DFT results

When a Se atom occupying an I lattice site in Ba2OI2 (Ibam) (x_Se = 25%) is calculated with HSE06@PBE, the calculated widest gap near the Fermi level is 2.517 eV, the calculated gap between filled and empty levels is 1.072 eV, the net spin moment of the cell is 1 μB and the largest spin moment on one atom is 0.303 μB. When a (001)-oriented scheelite-type SrMoO4 surface (9.1-Å-thick slab) is calculated with GGA-PBE, the electron affinity is 3.5 eV. We ran PBE+D2 on a (11-20)-oriented Al2CS surface (R3m) (10.4-Å-thick slab) (remark: doubtful: it includes the strain energy of another functional's geometry) and found that its surface energy is 1.4 J/m². We ran PET-OMat-S (machine-learned potential) on CaZn4Pd (Cmmm) and found that its energy of formation is -0.4 eV per atom. When a (100)-oriented PdZnAl4 surface (I422) (9.3-Å-thick slab) is calculated with WC (remark: doubtful), the density of states within about 0.2 eV of the Fermi level is 0.330 states/eV per atom. When the (11-20) surface of BAlAsBi (R3m) (7.9 Å film) is calculated with HSE06@PBE, the electron affinity is 3.9 eV. When the (0001) surface of hcp Co (P63/mmc) (14.1 Å film) is calculated with MACE-MPA-0 (machine-learned potential), the surface energy is 2.3 J/m². Experiment gives Co (β (HCP), P63/mmc) a mean surface energy of 2.1 J/m². When a (010)-oriented YSc2N3 surface (Immm) (9.4-Å-thick slab) is calculated with SevenNet-0 (machine-learned potential), the surface energy is 1.1 J/m².